Simulation summary

Compound, Space group, Method, Remark, Formation energy [eV atom⁻¹]
monoclinic BaSrBi₄O₁₂, "C2/m, no. 12", r2SCAN+rVV10, doubtful: it includes the strain energy of another functional's geometry, -1.6
cubic BaCaRuAlO₆, "F4̄3m, no. 216", HSE06 hybrid DFT, not the ground state, -2.3
tetragonal Ba₅Ca, "P4/mmm, no. 123", vdW-DF-cx, doubtful: it includes the strain energy of another functional's geometry, 0.1
tetragonal Ag₅Cu₃, "I4mm, no. 107", r2SCAN+SOC, doubtful: it includes the strain energy of another functional's geometry, 0.1
BaZn, P63/mmc, DFT (PBEsol), -, -0.2
orthorhombic Hf₂MoPtSi₂, "Pmn2₁, no. 31", r2SCAN meta-GGA, -, -0.9
WMo2O6, P42/mnm, r2SCAN meta-GGA, -, -2.0
rhombohedral Ba₄Pd₄Li₃AgZn₄, "R3m, no. 160", DFT (PBEsol), -, -0.4
rhombohedral Hg₂Zn₃Se₄Te, "R3m, no. 160", MACE-MPA-0+D3(BJ) (machine-learned potential), -, -0.4
tetragonal Sc₂HfZrRh₁₂, "I4/mmm, no. 139", DFT-LDA, doubtful: it includes the strain energy of another functional's geometry, -0.7
PtPdCu2, Fm-3m, PET-OMat-S (machine-learned potential), -, -0.1
orthorhombic LiSb₃O₄Cl₂, "Amm2, no. 38", TM, doubtful: it includes the strain energy of another functional's geometry, -1.5